{"compound": "amorphous In-Ga oxide (In:Ga = 2:1)", "system": "Ga atom (bonded to 5 O; 3.14 Å from the defect) at interstitial H (charge -1; as a hydroxyl; nearest metals In at 2.5 Å, In at 2.6 Å, In at 2.7 Å, Ga at 2.8 Å and Ga at 3.1 Å)", "method": "DFT-r2SCAN", "remark": "such values missed their lab check; a learned potential made the glass; metals trap two of the electrons, and in HSE06 such forms are almost never as stable as charge +1; includes a lasting rearrangement of the glass", "⁷¹Ga quadrupole coupling C_Q (eQV_zz/h) [MHz]": 15.5, "EFG tensor asymmetry": 0.14}
{"compound": "α-cristobalite SiO2(101) with 4.9 F per nm²", "system": "N atom (bonded to 2 C and Zr, and to Si of the surface) of intact adsorbed Zr(NMe2)4, coverage 0.61 per nm²", "method": "r2SCAN ΔSCF on r2SCAN+rVV10 geometries", "remark": "its lab check passed, but had no case like this; at best metastable, as a reacted form is lower", "N 1s core ionization energy (relative to the vacuum level of the surface with no adsorbate, calibrated using one experimental peak) [eV]": 405.24}
{"compound": "interstitial O in amorphous In-Zn oxide (In:Zn = 1:2)", "system": "at a site where it rests at charge 0 as a peroxide ion, with O bonded to In at 2.18 Å, In at 2.23 Å, In at 2.32 Å, and O bonded to Zn at 2.02 Å, Zn at 2.05 Å, Zn at 2.27 Å", "method": "HISS", "remark": "a learned potential made the glass; not checked against measurements, and a related check on crystals missed; a single hole may be bound too weakly; one site in one model; a lower form exists; includes a lasting rearrangement of the glass; a lower form of another sort isn't counted", "E_CBM - E(−1/−2) [eV]": 1.70, "E(−1/−2) - E_VBM [eV]": 1.14}
{"compound": "Ge", "space_group": "Fd-3m, No. 227", "system": "ordered alloy with Al on 1 of 16 Ge sites, neutral Ge15Al cell of symmetry F-43m, in tension along [111], other stresses relaxed", "method": "DFT-r2SCAN", "bond length d of the most stretched Ge–Ge pair at a tensile strain of 0% [Å]": 2.479, "bond length d of the most stretched Ge–Ge pair at a tensile strain of 1% [Å]": 2.493, "bond length d of the most stretched Ge–Ge pair at a tensile strain of 2.5% [Å]": 2.516, "bond length d of the most stretched Ge–Ge pair at a tensile strain of 5% [Å]": 2.558, "bond length d of the most stretched Ge–Ge pair at a tensile strain of 7.5% [Å]": 2.607, "bond length d of the most stretched Ge–Ge pair at a tensile strain of 10% [Å]": 2.662}
{"compound": "diamond cubic Si", "space_group": "Fd-3m, No. 227", "system": "substitutional Pt impurity paired with a F interstitial defect (Pt_Si–F_i), net spin 0 μB at charge +1 and 1 μB at charge 0, in a metastable form at charge 0", "method": "DD-r2SCAN", "remark": "it has rearranged away from the named sites", "mass-weighted structural difference ΔQ = (Σ mi ΔR_i²)^½ between charge states +1 and 0 [amu^½ Å]": 1.73, "maximum atomic displacement between charge states +1 and 0 [Å]": 0.09}
{"compound": "F-43m phase of InP with B-for-In substitution at 6.25% of the In positions (doping level 1.2×10²¹ cm⁻³)", "system": "periodic array of neutral dopants, at the undoped r2SCAN+rVV10 lattice, no spin-orbit coupling", "method": "HSE06 on r2SCAN geometries", "remark": "not checked against measurements", "ratio of doped to pristine conduction band velocity where EF would lie with one electron per dopant, corrected for the array's zone folding": 0.91, "spectral weight of the unfolded conduction band at the level corresponding to one electron per dopant [%]": 70, "contribution of boron orbitals to the conduction band at the hypothetical Fermi surface for one electron per dopant [%]": 5.4, "wavefunction weight of the undoped conduction band on the replaced atom, at the nominal Fermi level for one electron per impurity atom [%]": 3.5}
{"compound": "bare, unpassivated (-111) surface of the monoclinic polymorph of ZrO2", "system": "O atom (bonded to 2 H, and to Zr of the surface; donating an H bond to O) of intact adsorbed H2O, coverage 0.75 per nm²", "method": "PBEsol ΔSCF on r2SCAN+rVV10 geometries", "remark": "its lab check passed, but had no case like this; at best metastable, as a reacted form is lower", "O 1s core ionization energy (relative to the vacuum level of the surface with no adsorbate, calibrated using one experimental peak) [eV]": 538.16, "ΔEB(O 1s) relative to the substrate line [eV]": 2.82}
{"compound": "Ta(NtBu)(NEt2)3 adsorbed on bare bixbyite In2O3(111)", "system": "coverage 0.56 per nm², intact", "method": "ωB97M-V//r2SCAN+rVV10", "remark": "not checked against measurements", "adsorption energy (negative if bound) [eV]": -2.81}
{"compound": "alpha-Al2O3", "space_group": "R-3c", "system": "W on Al's site, net spin 3 μB at charge 0 and 2 μB at charge -1", "method": "DFT-r2SCAN", "remark": "a lower state was found; such energies were too low in their lab check", "vertical defect-to-conduction-band transition energy, initial charge -1 [eV]": 2.30, "vertical luminescence energy for valence-band hole capture, initial defect charge -1 [eV]": 4.85}
{"compound": "β-Si3N4(0001) with surface densities of 6.0 nm⁻² for NH2 and 6.0 nm⁻² for NH", "system": "band of the Hf-N stretch of NH2 bonded to Hf (the lower in wavenumber of 2 such; one mode per cell) at the reacting site after the step N-HfCl2(NH2)* + NH3 → N-HfCl(NH2)2* + HCl (earlier: HfCl4 binds at N-H and loses Cl as HCl, then NH3 replaces the grafted group's Cl with NH2, releasing HCl), 1.5 nm² cell", "method": "r2SCAN+rVV10", "remark": "such values missed their lab check in r2SCAN+rVV10; the product may have lower forms; less sure, as it couples to atoms that were held", "ω_harm [1/cm]": 487}
{"compound": "amorphous In-Ga-Zn oxide (In:Ga:Zn = 1:4:1)", "system": "O atom (bonded to 3 Ga; 3.94 Å from the defect) at an O vacancy holding two H (charge +2; as one H on metal and a hydroxyl; the missing O was bonded to 1 In, 1 Ga and 1 Zn; nearest metals Ga at 2.1 Å, Zn at 2.2 Å, In at 2.7 Å, Ga at 2.8 Å and Zn at 3.1 Å)", "method": "DFT-r2SCAN", "remark": "such values missed their lab check; a learned potential made the glass", "C_Q (e²qQ/h) of ¹⁷O [MHz]": 6.17, "EFG tensor asymmetry": 0.07}
{"compound": "Cl/Si0.5Ge0.5(100)-(2×1) at a coverage of one Cl on each dimer atom", "system": "etch step (*Si)GeCl3 + *Ge-Cl → *Si + *Ge + GeCl4(g) (GeCl4 leaving, with a neighbour's Cl; once the site has reacted with 2 Cl2), at the Ge that starts bonded to Cl at 2.18, Cl at 2.18, Cl at 2.19, Cl at 2.78 and Si at 2.53 Å, whose 2.53 Å bond breaks, 1.22 nm² cell", "method": "r2SCAN+rVV10", "remark": "includes the strain of a crowded layer; may include the relief of strain in an etched pit; one random arrangement of the alloy", "ZPE correction to the reaction energy, separated products [eV]": -0.05}
{"compound": "bare diamond(100), with symmetric dimers (2×1)", "system": "C atom (in C2H5O; bonded to 3 H and C) of reacted EtOH (split into C2H5O (on C) and H (on C)), coverage 0.99 per nm²", "method": "r2SCAN on r2SCAN+rVV10 geometries", "remark": "other products may be lower", "C Bader charge (ground state) [e]": 0.06, "QTAIM charge of C in the presence of the core hole, including the hole's charge [e]": -1.11, "adsorbate Bader electron gain in the core-hole state (overstates charge transfer)": 0.16}
{"compound": "wet-etch step in which H3PO4 in water breaks the Si-O bond of the SiO2 cluster model Si(OSiH3)(OH)2-OSiH3", "system": "2 further explicit waters, etchant at 1 mol/L, associative path", "method": "r2SCAN-D4/SMD//B3LYP-D4", "remark": "this method missed its lab check", "Gibbs free energy of activation ΔG‡ at 25 °C for the greatest climb from the reactants or any previously reached minimum [kJ/mol]": 60.3, "log10 of the reaction rate per bond in 1/s from the Eyring equation at 25 °C with 1 M etchant": 2.2}
{"compound": "NbP", "space_group": "I41md, No. 109", "system": "free-standing 0.67 nm thick (100) film, 4 atomic layers, with 2.6 H atoms/nm² adsorbed in an ordered layer on the top face, 300 K, current along [010]", "method": "PBEsol on rescaled r2SCAN geometries", "remark": "not checked against measurements", "ballistic conductance per unit width at E − EF = -0.2 eV [G₀/nm]": 3.53, "ballistic conductance per unit width at E − EF = -0.1 eV [G₀/nm]": 3.34, "ballistic conductance per unit width at E − EF = +0.1 eV [G₀/nm]": 3.71, "ballistic conductance per unit width at E − EF = +0.2 eV [G₀/nm]": 2.28}
{"compound": "the aqueous cleavage of the Hf-O bond of Hf(OH)3-OHf(OH)3 (a cluster model of HfO2) by F⁻", "system": "2 further explicit waters, etchant at 1 mol/L, a path on which the metal first binds the new group", "method": "r2SCAN-D4/SMD//B3LYP-D4", "remark": "this method missed its lab check; the metal has fewer neighbors than in many solids, so may react far more easily than its film; the metal may hold too few waters; ωB97M-V's barriers on metals are below measured ones; forms with a further bridge, which can be much lower, were left out", "Gibbs free energy of activation ΔG‡ at 25 °C for the greatest climb from the reactants or any previously reached minimum [kJ/mol]": 48.8, "log10 of the reaction rate per bond in 1/s from the Eyring equation at 25 °C with 1 M etchant": 4.2}